When a Zr atom (bonded to 7 O at 2.10 to 2.35 Å; 3.8 Å from the defect's centre; 1.3 Å into the orthorhombic Hf0.5Zr0.5O2 from the interface) at an O vacancy with added N (charge +5; 1.4 Å into the amorphous SiO2 from the interface) in a stack of orthorhombic Hf0.5Zr0.5O2(100) on amorphous SiO2 is calculated with r2SCAN ΔSCF on HSE06 geometries (remark: atoms' shifts narrowly missed their lab check; one small model of the interface; the alloy is an ordered stand-in; includes a wider rearrangement of the stack; atoms move off their sites; a final state kept from drawing electrons into an empty level), the core-level Zr 3d binding-energy shift (relative to the same atom without the defect) is 1.73 eV.